First-principles data

crystal; symmetry; system; functional; remark; result; measured
K3PdH5; P4/mbm, No. 127; neutral missing Pd atom (VPd), 36-atom simulation cell; r²SCAN0; -; "calculated largest energy gap near the Fermi level 3.449 eV; calculated electronic gap between occupied and empty levels 1.135 eV"; -
Al7P4As3; R3; Ge substituting for P (site 2 of 2), 1 in 12; LDA; doubtful: it includes the strain energy of another functional's geometry; substitution energy 2.28 eV; -
InSe2; C2/m, No. 12; -; HSE06+D3(BJ); -; calculated band gap 0.92 eV; -
Co4NiCu2; R-3m, No. 166; (11-20) facet, slab thickness = 4.9 Å; r2SCAN; -; total magnetic moment per atom 1.14 Bohr magnetons per atom; -
CaCu3S3; R-3; neutral S interstitial, 28-atom cell; r2SCAN; -; density of states within about 0.4 eV of the Fermi energy 0.544 states/eV per atom; -
ZnGa2SnN4; Pmm2, No. 25; -; WC; -; calculated band gap 0.00 eV; -
SrS2; C2/c; (010) surface, 11.2 Å film; HSE06; -; conduction band minimum below the vacuum level 2.50 eV; -
Sc3Ir2In3; P-62m, No. 189; (10-10) facet, slab thickness = 6.4 Å; PBEsol; -; γ_surf 1.71 J/m2; -
Ba2ZnSi3; Fmmm, No. 69; neutral missing Si atom (VSi) (site 2 of 2), relative to the pure elements, supercell of 24 atoms; HSE06; doubtful: it includes the strain energy of another functional's geometry; E_f 1.96 eV; -
CaMg3O8; R-3; -; PBEsol; -; "direction-averaged hole mass mh (harmonic mean) 1.646 mₑ; ΔE_mix vs. Pa-3 MgO2 and Pa-3 CaO2 12.21 meV/atom"; -
Ba2CaAu; R3m; (11-20) surface, 6.7 Å film; HISS; doubtful: it includes the strain energy of another functional's geometry; γ_surf 0.40 J/m2; -
CuIn5Se8; C2, No. 5; neutral Li interstitial (Li_i), 28-atom simulation cell; HSE06; -; "calculated largest energy gap near the Fermi level 0.815 eV; calculated electronic gap between occupied and empty levels 0.000 eV"; undoped CuIn5Se8 (phase not stated): band gap 1.32 eV (ordered vacancy compound)
Zr5Sb3Se; P63/mcm, No. 193; Bi-on-Sb substitution (BiSb), on 1 of 12 sublattice sites; r²SCAN+SOC; -; density of states within about 0.4 eV of the Fermi energy 0.559 states/eV per atom; -
ordered Ge0.25Si0.75; Pmmn, No. 59; (001) facet, H-passivated thin film, t = 5.5 Å; HSE06; doubtful: the cell's symmetry or starting geometry may have kept it from a lower structure; γ (relative to bulk and molecular H2) 0.558 J/m2; -
YbRh2Si2; I4/mmm; Cu substituting for Rh, 1 in 10; SG4; doubtful; density of states within about 0.4 eV of the Fermi energy 0.422 states/eV per atom; -
MgPdAu6; I4/mmm, No. 139; (100) facet, slab thickness = 10.0 Å; HSE06; -; calculated band gap 0.00 eV; -